First-principles data

## bulk solid phase of ZnCl$_{2}$ (space group Pna21), etch reaction ZnCl2(s) + 2 CH4(g) → Zn(CH3)2(g) + 2 HCl(g)
RPBE//r2SCAN+rVV10 results
remark: only r2SCAN+rVV10 has a lab check's verdict
overall reaction energy, normalized per atom removed: 3.36 eV

## In-Ga-O in the amorphous phase (In:Ga at. ratio 1:2), In atom (bonded to 5 O; to 6 O without the defect; 3.66 Å from the defect) at interstitial H (charge +1; as a hydroxyl; nearest metals Ga at 2.5 Å, In at 2.6 Å, In at 2.6 Å, In at 2.9 Å and In at 2.9 Å)
LAK on r2SCAN geometries results
remark: such values missed their lab check, which had only other elements; a learned potential made the glass; includes a lasting rearrangement of the glass
nuclear quadrupole interaction constant C_Q(¹¹⁵In): -379 MHz

## (10$\bar{1}$4) surface of NiCl$_{2}$, reaction Ni* + Cl* + HBr(g) → NiBr* + HCl(g) at a top Ni atom (originally bonded to 5 Cl), 1.44 nm² surface cell
RPBE//r2SCAN+rVV10 results
remark: not checked against measurements
reaction energy of the ligand's uptake: -0.09 eV

## AlRu (space group Pm$\bar{3}$m), freestanding NW (wire axis ∥ [110], D = 1.52 nm), 58 atoms/cell, cell formula Al$_{29}$Ru$_{29}$, 300 K, I ∥ wire axis
RPBE on rescaled r2SCAN geometries results
remark: not checked against measurements; functionals differ widely on its moments; the k-mesh may miscount a channel
ballistic conductance: 11.9 G₀
ballistic conductance normalised to cross-sectional area: 0.492 ×10¹⁵ S/m²
ballistic G/A as a fraction of the bulk value: 0.371
conductivity ratio σ/σ$_{bulk}$ assuming equal, constant relaxation times: 0.160
percentage of ballistic conductance carried by majority-spin electrons: 49 %

## aqueous conversion of [Co(C3H4N2)(OH)(H2O)4]⁺ (octahedral, quartet, ligand bound by 1 ring N, protonated at ring N) to [Co(C3H4N2)(OH)(H2O)3]⁺ (trigonal bipyramidal, quartet, ligand bound by 1 ring N, protonated at ring N), balanced by liquid water; ligand, in any protonation state: imidazole
ωB97M-V/SMD//B3LYP-D4 with no outer waters results
remark: not checked against measurements
standard ΔG at 25 °C: 4.6 kJ/mol

## clean (110) facet of W, reaction Hf(NMe2)4 → C8H23HfN4* + H* (by C-H scission; Hf(NMe2)4 = tetrakis(dimethylamido)hafnium) at a full inhibitor layer of acetylacetone (enol) (bound by Hacac → C5H7O2* + ½ H2; 2.7 per nm²), less one molecule per cell,, 10 Pa gas pressure, 1.48 nm² cell
transition-state theory on optB88-vdW//r2SCAN+rVV10 results
remark: not checked against measurements; assumes that the H is carried off; with estimated vibrations
log10 of the site-normalised net rate (s⁻¹) at 150 °C, parallel reactions not considered: 0.6
log10 of the site-normalised net rate (s⁻¹) at 250 °C, parallel reactions not considered: -0.9
log10 of the site-normalised net rate (s⁻¹) at 350 °C, parallel reactions not considered: -1.8

## gaseous ZnEt2(AsH3), name: (arsine)diethylzinc
ωB97M-V//ωB97X-D3(BJ) results
remark: the ion is at best metastable
H 1s character of the excess-electron orbital in the relaxed anion: 38 %
As 4p character of the excess-electron orbital in the relaxed anion: 29 %
C 2p character of the excess-electron orbital in the relaxed anion: 7 %
Zn 4s character of the excess-electron orbital in the relaxed anion: 4 %
fraction of the excess-electron orbital not spanned by the occupied free-atom shells at the anion equilibrium geometry: 17 %
r$_{rms}$ (added-electron orbital, anion at its optimized geometry): 2.6 Å

## OH⁺ formation by elimination of neutral SnF$_{2}$ from gas-phase SnF$_{2}$(OH)⁺
ωB97M-V//ωB97X-D3(BJ) results
remark: not checked against measurements
ΔE of dissociation at 0 K: 5.15 eV